First-principles data

[r²SCAN+rVV10] antipolar orthorhombic (Pbca) HfO2 with Al on 6.25% of the cation sites and compensating vacancies on 1.56% of the O sites, clamped to the polar phase's (111) plane at +3% biaxial strain, in its own lowest orientation, one quasi-random Hf30Al2O63 cell: ECN(Al) = 4.8, average bond length l_av of Al = 1.914 Å, ECN(Hf) = 6.6, average bond length l_av of Hf = 2.142 Å, ECN(O) = 3.3, average bond length l_av of O = 2.126 Å
[r²SCAN+rVV10] rock-salt AlN with 12.5% of the cations replaced by Be and 4.17% of the N atoms removed for charge neutrality, stress-free, one quasi-random Al42Be6N46 cell: ECN(Al) = 5.7, average bond length l_av of Al = 2.001 Å, ECN(Be) = 3.7, average bond length l_av of Be = 1.816 Å, ECN(N) = 5.6, average bond length l_av of N = 1.980 Å
[r²SCAN+rVV10] Ti,C-codoped wurtzite AlN with 8.33% of the cation sites occupied by Ti and 8.33% of the anion sites by C, stress-free, one quasi-random Al44Ti4C4N44 cell: ECN(Al) = 4.0, average bond length l_av of Al = 1.900 Å, ECN(Ti) = 4.0, average bond length l_av of Ti = 1.948 Å, ECN(N) = 4.0, average bond length l_av of N = 1.900 Å
[r²SCAN+rVV10] zincblende Al0.75Sc0.25N with 4.17% Gd cation substitution, stress-free, one quasi-random Al34Sc12Gd2N48 cell: ECN(Al) = 4.0, average bond length l_av of Al = 1.912 Å, ECN(Sc) = 4.0, average bond length l_av of Sc = 2.071 Å, ECN(Gd) = 4.0, average bond length l_av of Gd = 2.220 Å
[r²SCAN+rVV10] wurtzite Al0.75Sc0.25N with Si on 6.25% of the cation sites and compensating vacancies on 2.08% of the cation sites, (0001) film at -1% biaxial strain, one quasi-random Al32Sc12Si3N48 cell: ECN(Al) = 3.9, average bond length l_av of Al = 1.889 Å, ECN(Sc) = 4.0, average bond length l_av of Sc = 2.066 Å, ECN(Si) = 3.9, average bond length l_av of Si = 1.767 Å
[r²SCAN+rVV10] orthorhombic Pca2_1 HfO2 with Al and Ge on 12.5% and 6.25% of the cation sites and compensating V_O on 3.12% of the O sites, stress-free, one quasi-random Hf26Al4Ge2O62 cell (remark: the polar phase is strongly distorted): ECN(Al) = 5.3, average bond length l_av of Al = 1.919 Å, ECN(Hf) = 6.3, average bond length l_av of Hf = 2.111 Å, ECN(Ge) = 4.4, average bond length l_av of Ge = 1.816 Å
[r²SCAN+rVV10] antipolar orthorhombic (Pbca) Hf0.5Zr0.5O2 doped with 6.25 cat.% Al, charge-compensated by oxygen vacancies on 1.56% of the O sites, clamped to the polar phase's (111) plane at +1% biaxial strain, in its own lowest orientation, one quasi-random Hf15Zr15Al2O63 cell: ECN(Al) = 4.8, average bond length l_av of Al = 1.906 Å, ECN(Hf) = 6.8, average bond length l_av of Hf = 2.137 Å, ECN(Zr) = 6.6, average bond length l_av of Zr = 2.146 Å
[r²SCAN+rVV10] Lu-substituted wurtzite Al0.67Sc0.33N (16.7% cation-site substitution), stress-free, one quasi-random Al24Sc16Lu8N48 cell: ECN(Al) = 3.9, average bond length l_av of Al = 1.917 Å, ECN(Sc) = 4.0, average bond length l_av of Sc = 2.097 Å, ECN(Lu) = 4.1, average bond length l_av of Lu = 2.176 Å
[r²SCAN+rVV10] layered hexagonal Al0.67Sc0.33N, held flat, with Ti substituted on 6.25% of cation sites and 2.08% of cation sites left vacant for charge compensation, stress-free, one quasi-random Al28Sc16Ti3N48 cell: ECN(Al) = 4.5, average bond length l_av of Al = 1.974 Å, ECN(Sc) = 4.8, average bond length l_av of Sc = 2.109 Å, ECN(Ti) = 4.7, average bond length l_av of Ti = 1.985 Å
[r²SCAN+rVV10] Al0.75Sc0.25N:Y (16.7 cat%), layered hexagonal structure with the layers fixed flat, stress-free, one quasi-random Al28Sc12Y8N48 cell: ECN(Al) = 4.2, average bond length l_av of Al = 1.983 Å, ECN(Y) = 4.8, average bond length l_av of Y = 2.240 Å, ECN(Sc) = 4.8, average bond length l_av of Sc = 2.127 Å
[r²SCAN+rVV10] Y-substituted wurtzite Al0.67Sc0.33N (16.7% cation-site substitution), stress-free, one quasi-random Al24Sc16Y8N48 cell: ECN(Al) = 3.9, average bond length l_av of Al = 1.920 Å, ECN(Sc) = 4.0, average bond length l_av of Sc = 2.102 Å, ECN(Y) = 4.1, average bond length l_av of Y = 2.234 Å
[r²SCAN+rVV10] P42/nmc-phase Hf0.5Zr0.5O2 with 3.12% Al and 3.12% Y cation substitution, compensated by vacancies on 1.56% of the O sites, stress-free, one quasi-random Hf15Zr15AlYO63 cell: ECN(Al) = 4.0, average bond length l_av of Al = 1.811 Å, ECN(Hf) = 6.4, average bond length l_av of Hf = 2.127 Å, ECN(Zr) = 6.6, average bond length l_av of Zr = 2.145 Å
[r²SCAN+rVV10] P42/nmc-phase Hf0.5Zr0.5O2 with 6.25% Al and 6.25% Y cation substitution, compensated by vacancies on 3.12% of the O sites, stress-free, one quasi-random Hf14Zr14Al2Y2O62 cell (remark: the tetragonal cell is distorted, and is tetragonal only on average): ECN(Al) = 4.2, average bond length l_av of Al = 1.827 Å, ECN(Hf) = 6.7, average bond length l_av of Hf = 2.133 Å, ECN(Zr) = 6.5, average bond length l_av of Zr = 2.142 Å
[r²SCAN+rVV10] Y-substituted wurtzite Al0.83Sc0.17N (8.33% cation-site substitution), stress-free, one quasi-random Al36Sc8Y4N48 cell: ECN(Al) = 4.0, average bond length l_av of Al = 1.908 Å, ECN(Y) = 4.1, average bond length l_av of Y = 2.195 Å, ECN(Sc) = 3.9, average bond length l_av of Sc = 2.075 Å
[r²SCAN+rVV10] zinc blende AlN with Mg on 25% of the cation sites and Mo on 8.33% of the cation sites, stress-free, one quasi-random Al32Mg12Mo4N48 cell: ECN(Al) = 3.8, average bond length l_av of Al = 1.893 Å, ECN(Mg) = 3.8, average bond length l_av of Mg = 2.045 Å, ECN(Mo) = 4.0, average bond length l_av of Mo = 1.864 Å
[r²SCAN+rVV10] zincblende AlN with 16.7% Sb cation substitution, stress-free, one quasi-random Al40Sb8N48 cell: ECN(Al) = 4.0, average bond length l_av of Al = 1.904 Å, ECN(Sb) = 3.6, average bond length l_av of Sb = 2.183 Å, ECN(N) = 3.6, average bond length l_av of N = 1.917 Å
[r²SCAN+rVV10] polar orthorhombic (Pca21) HfO2 with Al on 6.25% of the cation sites and F on 3.12% of the anion sites, stress-free, one quasi-random Hf30Al2O62F2 cell: ECN(Al) = 5.1, average bond length l_av of Al = 1.913 Å, ECN(Hf) = 6.6, average bond length l_av of Hf = 2.124 Å, ECN(O) = 3.3, average bond length l_av of O = 2.109 Å
[r²SCAN+rVV10] zincblende Al0.75Sc0.25N with 8.33% La cation substitution, stress-free, one quasi-random Al32Sc12La4N48 cell: ECN(Al) = 4.0, average bond length l_av of Al = 1.918 Å, ECN(Sc) = 4.0, average bond length l_av of Sc = 2.078 Å, ECN(La) = 4.0, average bond length l_av of La = 2.329 Å
[r²SCAN+rVV10] cubic rocksalt (B1) Al0.67Sc0.33N doped with silicon on 6.25% of the cation sites, charge-balanced by vacancies on 2.08% of the cation sites, stress-free, one quasi-random Al28Sc16Si3N48 cell: ECN(Al) = 5.8, average bond length l_av of Al = 2.061 Å, ECN(Sc) = 5.8, average bond length l_av of Sc = 2.159 Å, ECN(Si) = 5.5, average bond length l_av of Si = 1.935 Å
[r²SCAN+rVV10] HfO2 (polar orthorhombic Pca2₁) doped with Al on 12.5% of the cation sublattice and charge-balanced by vacancies on 3.12% of O sites, (111) film at -2% biaxial strain, one quasi-random Hf28Al4O62 cell (remark: a more distorted form of the stress-free polar phase is lower): ECN(Al) = 4.9, average bond length l_av of Al = 1.881 Å, ECN(Hf) = 6.4, average bond length l_av of Hf = 2.104 Å, ECN(O) = 3.2, average bond length l_av of O = 2.071 Å
[r²SCAN+rVV10] rock salt AlN with Hf on 12.5% of the cation sites and compensating vacancies on 4.17% of the cation sites, stress-free, one quasi-random Al40Hf6N48 cell: ECN(Al) = 5.8, average bond length l_av of Al = 2.034 Å, ECN(Hf) = 5.5, average bond length l_av of Hf = 2.120 Å, ECN(N) = 5.5, average bond length l_av of N = 2.043 Å
[r²SCAN+rVV10] layered hexagonal (held flat) AlN with Ca on 16.7% of the cation sites and V on 8.33% of the cation sites, stress-free, one quasi-random Al36Ca8V4N48 cell: ECN(Al) = 4.4, average bond length l_av of Al = 1.964 Å, ECN(Ca) = 4.9, average bond length l_av of Ca = 2.221 Å, ECN(V) = 4.0, average bond length l_av of V = 1.886 Å
[r²SCAN+rVV10] zinc blende AlN with B on 8.33% of the cation sites and Lu on 8.33% of the cation sites, stress-free, one quasi-random Al40B4Lu4N48 cell: ECN(Al) = 4.0, average bond length l_av of Al = 1.893 Å, ECN(Lu) = 4.0, average bond length l_av of Lu = 2.122 Å, ECN(B) = 3.8, average bond length l_av of B = 1.663 Å
[r²SCAN+rVV10] layered hexagonal Al0.75Sc0.25N, held flat, with Hf substituted on 18.8% of cation sites and 6.25% of cation sites left vacant for charge compensation, stress-free, one quasi-random Al24Sc12Hf9N48 cell: ECN(Al) = 4.2, average bond length l_av of Al = 1.962 Å, ECN(Hf) = 4.7, average bond length l_av of Hf = 2.090 Å, ECN(Sc) = 4.7, average bond length l_av of Sc = 2.118 Å